Simulation summary

Calculations on Hf2ZrSiO8 [P2] with MACE-MPA-0 (machine-learned potential) yield a ΔE_f of -3.34 eV atom⁻¹.

With LDA, we obtain for NiPtSi2 [Pmn21, orthorhombic] (remark: doubtful: it includes the strain energy of another functional's geometry) a ΔE_f of -0.63 eV atom⁻¹.

With PBE, we obtain for Zr5Ni3B [P63/mcm] a ΔE_f of -0.35 eV atom⁻¹.

Calculations on O5TaV [Pm, monoclinic] with PBEsol yield a ΔE_f of -2.52 eV atom⁻¹.

Calculations on CaScGa8 [C2/m] with PET-OMat-S (machine-learned potential) yield a ΔE_f of -0.28 eV atom⁻¹.

Calculations on Sr2HfMnO6 [P4/mmm] with PBEsol (remark: not the ground state; doubtful: it includes the strain energy of another functional's geometry) yield a ΔE_f of -3.00 eV atom⁻¹.

Calculations on ordered Cd0.5Hg0.5S [Ima2, orthorhombic] with PBEsol yield a ΔE_f of -0.43 eV atom⁻¹.

With LDA, we obtain for CGePb2 [P3m1, trigonal] (remark: doubtful: it includes the strain energy of another functional's geometry) a ΔE_f of 1.09 eV atom⁻¹.

Calculations on Ag10Cu2SbSn3 [Pm, monoclinic] with PBE yield a ΔE_f of 0.03 eV atom⁻¹.

Calculations on ordered AlP0.5Sb0.5 [P-4m2, tetragonal] with MACE-MPA-0+D3(BJ) (machine-learned potential) yield a ΔE_f of -0.27 eV atom⁻¹.

Calculations on an atomically thin sheet of MoS10Sn2W2 with r2SCAN+SOC (remark: doubtful: it includes the strain energy of another functional's geometry) yield a ΔE_f of -0.47 eV atom⁻¹.

With PET-MAD-S 1.6 (machine-learned potential), we obtain for CuAlS2 (copper aluminum sulfide) [Amm2, orthorhombic] (remark: doubtful: it includes the strain energy of another functional's geometry) a ΔE_f of -0.59 eV atom⁻¹.

Calculations on ordered Hf0.25Zr0.25Ti0.5O2 [Pm, monoclinic] with SCAN (remark: doubtful: it includes the strain energy of another functional's geometry) yield a ΔE_f of -3.59 eV atom⁻¹.

With r2SCAN, we obtain for CN2Ta6 [P312, trigonal] (remark: doubtful: it includes the strain energy of another functional's geometry) a ΔE_f of -0.94 eV atom⁻¹.

With SevenNet-0 (machine-learned potential), we obtain for ordered Cd0.5Zn0.5O [P3m1, trigonal] a ΔE_f of -1.21 eV atom⁻¹.

Calculations on BaSrHf2O6 [Fm-3m] with LDA (remark: doubtful: it includes the strain energy of another functional's geometry) yield a ΔE_f of -3.69 eV atom⁻¹.

With MACE-MPA-0 (machine-learned potential), we obtain for B8FeMn [P2/m, monoclinic] a ΔE_f of -0.27 eV atom⁻¹.

With MS2, we obtain for ordered K1.5Na0.5SeO3 [P-3, trigonal] a ΔE_f of -1.57 eV atom⁻¹.

Calculations on ordered Hf0.5Zr0.5Mo2N3 [R3, rhombohedral] with revPBE (remark: doubtful: it includes the strain energy of another functional's geometry) yield a ΔE_f of -0.58 eV atom⁻¹.

Calculations on Al2LaN3 [P-3m1, trigonal] with PET-OMat-S (machine-learned potential) yield a ΔE_f of -0.91 eV atom⁻¹.

Calculations on Cu3OS5Zn3 [P3m1, trigonal] with LDA (remark: doubtful: it includes the strain energy of another functional's geometry) yield a ΔE_f of -0.43 eV atom⁻¹.

Calculations on Na2Te3 [Cmce] with r2SCAN (remark: doubtful: it includes the strain energy of another functional's geometry) yield a ΔE_f of -0.65 eV atom⁻¹.

Calculations on an atomically thin sheet of ordered In0.5Ga0.5Se with PBEsol yield a ΔE_f of -0.48 eV atom⁻¹.

Calculations on CsMg8Y [C2/m, monoclinic] with PBE yield a ΔE_f of 0.15 eV atom⁻¹.

Calculations on AlN7Sc6 [C2/m, monoclinic] with r2SCAN+rVV10 yield a ΔE_f of -2.11 eV atom⁻¹.

With SevenNet-l3i5 (machine-learned potential), we obtain for MnNi2 [I4/mmm, tetragonal] (remark: not the ground state) a ΔE_f of -0.09 eV atom⁻¹.

With LAK, we obtain for Al4NiPt3 [R3, rhombohedral] (remark: doubtful: it includes the strain energy of another functional's geometry) a ΔE_f of -0.97 eV atom⁻¹.

Calculations on TaW3S4Se4 [P3m1] with PET-MAD-S 1.6 (machine-learned potential) (remark: doubtful: it includes the strain energy of another functional's geometry) yield a ΔE_f of -0.82 eV atom⁻¹.

Calculations on BiInTe2Zr2 [P-4m2, tetragonal] with MACE-MPA-0 (machine-learned potential) yield a ΔE_f of -0.56 eV atom⁻¹.

Calculations on NiCr2O4 [Fd-3m] with LDA (remark: doubtful: it includes the strain energy of another functional's geometry) yield a ΔE_f of -1.90 eV atom⁻¹. In the lab, NiCr2O4 (Fd-3m) shows a formation enthalpy of -1375.7 kJ/mol (cubic, 298 K).

With r2SCAN, we obtain for AuLi2AsSe4 [P-42m] (remark: doubtful: it includes the strain energy of another functional's geometry) a ΔE_f of -0.51 eV atom⁻¹.

Calculations on AlAsGaN [R3m, rhombohedral] with PBE yield a ΔE_f of -0.23 eV atom⁻¹.